Simulation summary

With B3LYP-D4/C-PCM with 12 explicit outer waters, we obtain for Al(C₂H₃O₂)(OH)(H₂O)₄⁺ (aq) (octahedral, singlet, ligand bound by 1 carboxyl O; ligand, in any protonation state: acetate) a d_av(Al–O_carboxyl) of 1.892 angstrom, an average Al–O(hydroxide) bond length of 1.837 angstrom, a d_avg(Al–OH₂) of 1.942 angstrom, a number of hydrogen bonds donated to outer-sphere water molecules of 7 and a number of H-bonds accepted from outer-shell waters of 3.

With LC-ωPBE-D3(BJ)/SMD//B3LYP-D4, we obtain for HF₂⁻ attack on the H-rich nitride or polysilazane model cluster SiH(NH₂)₂-NHSiH₃ in water with rupture of the Si–N bond (3 added explicit waters, c(etchant) = 1 mol/L, along the associative path) (remark: this method missed its lab check) a ΔG(separated reactants → reactant complex) at 25 °C of 22.0 kJ mol⁻¹, a free energy of the Si–F bond-forming transition state TS1 relative to the isolated reactants at 25 °C of 34.2 kJ mol⁻¹, a ΔG of the first intermediate (adduct) vs. separated reactants at 25 °C of -34.9 kJ mol⁻¹, a Gibbs free energy change ΔG on going from the separated reactants to the second TS (Si–F bond formation) at 25 °C of 34.5 kJ mol⁻¹, a G_rel of intermediate 2 (adduct, 25 °C, reference: reactants at infinite separation) of 9.6 kJ mol⁻¹ and a free energy of the H-transfer transition state TS3 relative to the isolated reactants at 25 °C of 23.6 kJ mol⁻¹.